DFT results

DFT-r2SCAN predicts that Mg2Mn2SeTe3 [P-4m2] (remark: not the ground state; without LO-TO splitting) has a maximum zone-center phonon frequency (no LO-TO splitting) of 295 cm⁻¹.
DFT-r2SCAN gives Ba2PtAu [Amm2] (under 3 GPa) (remark: without LO-TO splitting) a maximum zone-center phonon frequency (no LO-TO splitting) of 117 cm⁻¹.
DFT-HSE06 gives Ba2CaSeO6 [Fm-3m] a calculated bandgap energy of 4.4 eV.
QSGW predicts that SrYScTe4 [P2/m] ((001)-plane biaxial strain: +2.4%, cell clamped out of plane) has a calculated bandgap energy of 1.8 eV.